First-principles data

[r2SCAN+SOC] TlYBr4 (C2/m): magnitude of the valence-band spin splitting = 0.00 meV, k-linear spin-splitting coefficient of the valence band = 0.00 eV Å, conduction-band spin splitting = 0.00 meV, spin-splitting strength α in the conduction band = 0.00 eV Å
[r2SCAN+SOC] NbCuK2S4 (Fddd): magnitude of the valence-band spin splitting = 0.00 meV, k-linear spin-splitting coefficient of the valence band = 0.00 eV Å, conduction-band spin splitting = 0.00 meV, spin-splitting strength α in the conduction band = 0.00 eV Å